Simulation summary

1. ReTcO6 [P4/mmm], neutral point defect Re_Tc, relative to the pure elements, supercell of 32 atoms: DFT (PBEsol) (remark: doubtful) defect formation energy -0.6 eV
2. Mg2SSe [P-4m2], neutral point defect S_i, relative to the pure elements, supercell of 32 atoms: PET-OMat-S+D3(BJ) (machine-learned potential) defect formation energy 1.0 eV
3. Na2AuSn [F-43m], neutral point defect Va_Au, relative to the pure elements, supercell of 32 atoms: DFT (PBEsol) defect formation energy 1.5 eV
4. 9R-zinc sulfide, neutral point defect O_i, S-rich limit, 24-atom supercell: SevenNet-0 (machine-learned potential) defect formation energy 0.2 eV
5. GaAl6Sb7 [I-4m2], neutral point defect Al_i, relative to the pure elements, supercell of 28 atoms: PET-OMat-S (machine-learned potential) defect formation energy 1.8 eV
6. Ga7PAs5Sb [Cm], neutral point defect Sb_i, relative to the pure elements, supercell of 42 atoms: DFT (PBEsol) defect formation energy 3.1 eV
7. MoSeTe [P-6m2], neutral point defect Va_Mo (next to 6 Te), relative to the pure elements, supercell of 24 atoms: rev-vdW-DF2 defect formation energy 2.8 eV
8. ZrCu5 [F-43m], neutral point defect Va_Zr, Zr-rich limit, 24-atom supercell: PET-OMAD-S (machine-learned potential) defect formation energy 3.5 eV
9. LaYAl2O6 [R32], neutral point defect Va_Al, relative to the pure elements, supercell of 40 atoms: DFT (PBEsol) (remark: doubtful: it includes the strain energy of another functional's geometry) defect formation energy 12.0 eV
10. ScIn3Al2N6 [Cm], neutral point defect In_Al (site 2 of 2), relative to the pure elements, supercell of 36 atoms: DFT (PBEsol) defect formation energy 2.6 eV
11. Mg2CdZnO4 [Pmm2], neutral point defect Va_Zn, relative to the pure elements, supercell of 32 atoms: r²SCAN+D3(BJ)-ATM defect formation energy 4.6 eV
12. Ru4GeSi3 [R3], neutral point defect H_i, relative to the pure elements, supercell of 32 atoms: DFT (PBEsol) defect formation energy 0.5 eV
13. zinc-blende TiC [F-43m], neutral Ti interstitial, 54-atom cell, Ti-rich: optB86b-vdW (remark: doubtful: it includes the strain energy of another functional's geometry) defect formation energy 1.1 eV
14. willemite-II silicon nitride, neutral point defect H_i, Si-rich limit, 28-atom supercell: DFT (PBEsol) defect formation energy 2.9 eV
15. TiTa2Nb2N5 [I4/mmm], neutral Ta vacancy, 50-atom cell, from the pure elements: PET-OMAD-S (machine-learned potential) defect formation energy -0.3 eV
16. L12 Ag3In [Pm-3m], neutral H interstitial, 32-atom cell, In-rich: DFT-LDA defect formation energy 0.5 eV
17. Sc3InAl2N6 [P3m1], neutral point defect Va_Sc (site 3 of 3), relative to the pure elements, supercell of 48 atoms: DFT (PBEsol) defect formation energy 9.1 eV
18. SnGe5Si2 [P3m1], neutral point defect Va_Sn, relative to the pure elements, supercell of 32 atoms: LAK (remark: doubtful: it includes the strain energy of another functional's geometry) defect formation energy 2.2 eV
19. GeSi3 [R3m], neutral Si vacancy (next to 3 Ge and 1 Si), under +1% of biaxial strain in the (0001) plane ({111} on the underlying cubic axes), 52-atom cell, Si-rich: DFT (PBEsol) (remark: doubtful) defect formation energy 2.9 eV
20. GaAl3As4 [Amm2], neutral point defect Ga_i, relative to the pure elements, supercell of 64 atoms: DFT (PBEsol) (remark: doubtful) defect formation energy 2.3 eV
21. Ge [R-3m], neutral Ge interstitial, under +2% of biaxial strain in the (111) plane, 32-atom cell, from the pure elements: DFT (PBE) (remark: doubtful) defect formation energy 2.9 eV
22. W2MoSi6 [C2/m], neutral point defect Va_W, relative to the pure elements, supercell of 27 atoms: DFT (PBE) defect formation energy 3.1 eV
23. Ni3Zn2O8 [P63mc], neutral Zn vacancy (6-fold site), 26-atom cell, from the pure elements: DFT (PBE) defect formation energy 5.2 eV
24. VF2 (vanadium(II) fluoride) [P4_2/mnm], neutral point defect Va_F, +0.5% biaxial (001) strain, 24-atom supercell, F-rich conditions: DFT (PBEsol) defect formation energy 5.6 eV